[optB86b-vdW on r2SCAN geometries] iridium monosilicide in Pnma, #62, dissolved Ag, chemical-potential range limited by precipitation of the pure elements or by vacancies forming spontaneously, without other compounds as competing phases (remark: not checked against measurements): equilibrium E_a for interstitial diffusion from the ground-state site, Ir-rich = 2.79 eV, equilibrium E_a for interstitial diffusion from the ground-state site, Si-rich = 4.08 eV
[r²SCAN] zirconium boride in P6/mmm, #191, dissolved Na, chemical-potential range limited by precipitation of the pure elements or by vacancies forming spontaneously, without other compounds as competing phases (remark: not checked against measurements; may not be converged with the cell's size; this route is in doubt): equilibrium E_a for interstitial diffusion from the ground-state site, Zr-rich = 8.16 eV, equilibrium E_a for interstitial diffusion from the ground-state site, B-rich = 11.36 eV
[RPBE on r2SCAN geometries] niobium disilicide in P6222, #180, dissolved Cd, chemical-potential range limited by precipitation of the pure elements or by vacancies forming spontaneously, without other compounds as competing phases (remark: not checked against measurements): equilibrium E_a for interstitial diffusion from the ground-state site, Nb-rich = 5.01 eV, equilibrium E_a for interstitial diffusion from the ground-state site, Si-rich = 4.22 eV
[r²SCAN] trinickel silicide in Pm-3m, #221, dissolved Zn, chemical-potential range limited by precipitation of the pure elements or by vacancies forming spontaneously, without other compounds as competing phases (remark: not checked against measurements): equilibrium E_a for interstitial diffusion from the ground-state site, Ni-rich = 5.14 eV, equilibrium E_a for interstitial diffusion from the ground-state site, Si-rich = 4.91 eV
[PBEsol on r2SCAN geometries] tantalum(III) nitride in P-6m2, #187, dissolved Pd, chemical-potential range limited by precipitation of the pure elements or by vacancies forming spontaneously, without other compounds as competing phases (remark: not checked against measurements): equilibrium E_a for interstitial diffusion from the ground-state site, Ta-rich = 10.18 eV, equilibrium E_a for interstitial diffusion from the ground-state site, N-rich = 12.85 eV
[r²SCAN] zirconium disilicide in Cmcm, #63, dissolved Mg, chemical-potential range limited by precipitation of the pure elements or by vacancies forming spontaneously, without other compounds as competing phases (remark: not checked against measurements): equilibrium E_a for interstitial diffusion from the ground-state site, Zr-rich = 4.70 eV, equilibrium E_a for interstitial diffusion from the ground-state site, Si-rich = 3.91 eV
[optB86b-vdW on r2SCAN geometries] moly disilicide in I4/mmm, #139, dissolved Rh, chemical-potential range limited by precipitation of the pure elements or by vacancies forming spontaneously, without other compounds as competing phases (remark: not checked against measurements; may not be converged with the cell's size; this route is in doubt): equilibrium E_a for interstitial diffusion from the ground-state site, Mo-rich = 5.46 eV, equilibrium E_a for interstitial diffusion from the ground-state site, Si-rich = 6.84 eV
[PBEsol on r2SCAN geometries] Ta4N5 in I4/m, dissolved Sb, rich limits set by the pure elements or spontaneous vacancies, ignoring other compounds (remark: not checked against measurements; a lower, disordered structure isn't counted; a lower resting form isn't counted; this route is in doubt): equilibrium E_a for interstitial diffusion from the ground-state site, Ta-rich = 5.75 eV, equilibrium E_a for interstitial diffusion from the ground-state site, N-rich = 7.19 eV
[optB86b-vdW on r2SCAN geometries] Nb4N3 in I4/mmm, #139, dissolved Mg, chemical-potential range limited by precipitation of the pure elements or by vacancies forming spontaneously, without other compounds as competing phases (remark: not checked against measurements): equilibrium E_a for interstitial diffusion from the ground-state site, Nb-rich = 8.76 eV, equilibrium E_a for interstitial diffusion from the ground-state site, N-rich = 10.77 eV
[RPBE on r2SCAN geometries] dinickel silicide in Pnma, #62, dissolved Ag, chemical-potential range limited by precipitation of the pure elements or by vacancies forming spontaneously, without other compounds as competing phases (remark: not checked against measurements; the whole cell distorts, so it may depend on the cell's size; this route is in doubt): equilibrium E_a for interstitial diffusion from the ground-state site, Ni-rich = 4.83 eV, equilibrium E_a for interstitial diffusion from the ground-state site, Si-rich = 4.45 eV
[optB86b-vdW on r2SCAN geometries] nickel disilicide in Fm-3m, #225, dissolved Li, chemical-potential range limited by precipitation of the pure elements or by vacancies forming spontaneously, without other compounds as competing phases (remark: not checked against measurements): equilibrium E_a for interstitial diffusion from the ground-state site, Ni-rich = 4.12 eV, equilibrium E_a for interstitial diffusion from the ground-state site, Si-rich = 3.63 eV